{"compound": "AsSb₃Se₃", "space_group": "No. 160", "system": "neutral antisite Sb on the Se sublattice (SbSe), relative to the pure elements, supercell of 28 atoms", "method": "r2SCAN", "remark": "doubtful: it includes the strain energy of another functional's geometry", "E_f [eV]": 1.31}
{"compound": "Fe₂GeO₄", "space_group": "No. 227", "system": "neutral Fe vacancy (VFe), relative to the pure elements, supercell of 28 atoms", "method": "PBEsol", "remark": "doubtful", "E_f [eV]": -0.08}
{"compound": "AlN₃ScY", "space_group": "No. 156", "system": "neutral antisite Y on the Sc sublattice (YSc), relative to the pure elements, supercell of 24 atoms", "method": "LDA", "remark": "doubtful: it includes the strain energy of another functional's geometry", "E_f [eV]": 0.52}
{"compound": "Pd6ZnHg", "space_group": "P-6m2", "system": "neutral Zn-on-Pd antisite (site 2 of 2), 24-atom cell, from the pure elements", "method": "PET-OMat-S (machine-learned potential)", "E_f [eV]": -0.91}
{"compound": "Ga4TeSe3", "space_group": "P3m1", "system": "neutral Ga vacancy (site 3 of 4), 32-atom cell, from the pure elements", "method": "MACE-MPA-0+D3(BJ) (machine-learned potential)", "E_f [eV]": 2.24}
{"compound": "YTaO₄ (yttrium tantalate)", "space_group": "No. 119", "system": "neutral O vacancy (VO) (next to 1 Ta and 2 Y), relative to the pure elements, supercell of 30 atoms", "method": "r2SCAN", "E_f [eV]": 6.80}
{"compound": "Al₂Pt₃Zn₃", "space_group": "No. 6", "system": "neutral Zn vacancy (VZn) (next to 3 Al, 6 Pt and 4 Zn), relative to the pure elements, supercell of 32 atoms", "method": "AM05", "remark": "doubtful: it includes the strain energy of another functional's geometry", "E_f [eV]": 1.53}
{"compound": "C₅HfSi₄", "space_group": "No. 82", "system": "neutral interstitial C (Cᵢ), relative to the pure elements, supercell of 40 atoms", "method": "PBEsol", "E_f [eV]": 4.32}
{"compound": "ordered InP₀.₅As₀.₅", "space_group": "No. 115", "system": "neutral As vacancy (VAs), relative to the pure elements, supercell of 32 atoms", "method": "PET-OMat-S (machine-learned potential)", "E_f [eV]": 2.14}
{"compound": "ordered CdS₀.₂₅Se₀.₇₅", "space_group": "No. 8", "system": "neutral Cd vacancy (VCd) (site 1 of 4), relative to the pure elements, supercell of 32 atoms", "method": "MACE-MPA-0 (machine-learned potential)", "E_f [eV]": 2.31}
{"compound": "C₃Ge₂Si₅", "space_group": "No. 8", "system": "neutral antisite Ge on the Si sublattice (GeSi) (site 1 of 5), relative to the pure elements, supercell of 30 atoms", "method": "PET-OMAD-S (machine-learned potential)", "E_f [eV]": 0.63}
{"compound": "S₇SeSn₃Ti", "system": "neutral antisite Se on the S sublattice (SeS) (site 3 of 5) in a sheet, relative to the pure elements, supercell of 36 atoms", "method": "SevenNet-0 (machine-learned potential)", "E_f [eV]": 0.08}
{"compound": "4H-germanium", "system": "neutral interstitial Ge (Geᵢ), relative to the pure elements, supercell of 32 atoms", "method": "r2SCAN", "remark": "doubtful: it includes the strain energy of another functional's geometry", "E_f [eV]": 3.08}
{"compound": "AgMg₁₄Sb", "space_group": "No. 187", "system": "neutral Mg vacancy (VMg) (next to 10 Mg and 2 Sb), relative to the pure elements, supercell of 32 atoms", "method": "PBEsol", "E_f [eV]": 0.65}
{"compound": "ordered In₀.₅Ga₀.₅As", "space_group": "No. 156", "system": "neutral antisite As on the In sublattice (AsIn) (site 2 of 2), relative to the pure elements, supercell of 32 atoms", "method": "PBE", "E_f [eV]": 1.34}
{"compound": "ε-dititanium nitride", "space_group": "No. 136", "system": "neutral interstitial N (Nᵢ), 24-atom supercell, Ti-rich conditions", "method": "SevenNet-l3i5 (machine-learned potential)", "E_f [eV]": 2.40}
{"compound": "BGaSb₂", "space_group": "No. 115", "system": "neutral antisite Ga on the B sublattice (GaB), relative to the pure elements, supercell of 64 atoms", "method": "PBE", "E_f [eV]": -1.53}
{"compound": "IrO₄Rh", "space_group": "No. 65", "system": "neutral Ir vacancy (VIr), relative to the pure elements, supercell of 24 atoms", "method": "MACE-MPA-0 (machine-learned potential)", "E_f [eV]": 4.15}
{"compound": "BeCd₄Te₈Zn₃", "space_group": "No. 6", "system": "neutral antisite Zn on the Cd sublattice (ZnCd) (site 2 of 4), relative to the pure elements, supercell of 32 atoms", "method": "PET-OMAD-S (machine-learned potential)", "E_f [eV]": -0.10}
{"compound": "ordered Ga₀.₅Al₀.₅P", "space_group": "No. 160", "system": "neutral P vacancy (VP) (next to 1 Al and 3 Ga), relative to the pure elements, supercell of 32 atoms", "method": "r2SCAN", "E_f [eV]": 3.79}
{"compound": "half-Heusler LaPtBi", "space_group": "F-43m", "system": "neutral H interstitial, 24-atom cell, from the pure elements", "method": "MACE-MPA-0 (machine-learned potential)", "E_f [eV]": 0.45}
{"compound": "AlO₆Sc₃", "space_group": "No. 146", "system": "neutral F in an interstitial position (Fᵢ), relative to the pure elements, supercell of 40 atoms", "method": "SevenNet-0 (machine-learned potential)", "E_f [eV]": -0.20}
{"compound": "CoPdTe4", "space_group": "P2/m", "system": "neutral Pd vacancy, 24-atom cell, from the pure elements", "method": "PBEsol", "remark": "doubtful: it includes the strain energy of another functional's geometry", "E_f [eV]": 1.22}
{"compound": "Mg₄S₂SeTe", "space_group": "No. 156", "system": "neutral antisite Se on the Te sublattice (SeTe), relative to the pure elements, supercell of 32 atoms", "method": "SevenNet-l3i5 (machine-learned potential)", "E_f [eV]": -0.92}